{"compound": "ordered Cd₀.₅Zn₀.₅O", "space_group": "P3m1, no. 156", "method": "MACE-MPA-0 (machine-learned potential)", "lowest optical phonon at the zone centre (negative if imaginary) [cm⁻¹]": 67.36}
{"compound": "KAg₂PS₄", "space_group": "I4̄2m, no. 121", "method": "DFT-PBE", "lowest optical phonon at the zone centre (negative if imaginary) [cm⁻¹]": 24.07}
{"compound": "Sr₄AlVO₈", "space_group": "C2/m, no. 12", "method": "PET-MAD-S 1.6 (machine-learned potential)", "lowest optical phonon at the zone centre (negative if imaginary) [cm⁻¹]": -233.5}
{"compound": "molybdenum mononitride", "space_group": "P6̄m2, no. 187", "system": "using the NbN cell parameters", "method": "PET-OMAD-S (machine-learned potential)", "lowest optical phonon at the zone centre (negative if imaginary) [cm⁻¹]": 401.0}